formula & symmetry & system & method & result \\
\hline
Cd2ZnTe3 & No. 1 & vanadium substituting for zinc (site 2 of 2), sublattice concentration 1/4 & r²SCAN+D3(BJ) & substitution energy 0.84 eV \\
In2GaAl5N8 & Cm & neutral Ga interstitial, 32-atom cell, from the pure elements & r2SCAN & defect formation energy 7.84 eV \\
FeCuAl & No. 129 & - & PET-OMat-S (machine-learned potential) & volume 12.3 Å³ per atom \\
AlGaGe4Sb2 & I-4 & - & LDA & energy of formation 0.04 eV per atom \\
scandium orthoaluminate perovskite & No. 62 & nickel substituting for aluminum (NiAl), sublattice concentration 1/8 & PBEsol & substitution energy 6.24 eV \\
CuAgGa2Se4 & No. 82 & - & r2SCAN & volume 23.3 Å³ per atom \\
In6BiSb2Se3 & No. 12 & - & LDA & density of states within about 0.4 eV of the Fermi level 0.331 states/eV per atom \\
Ba2GeO4 & Ama2 & - & HSE06 & volume 17.9 Å³ per atom \\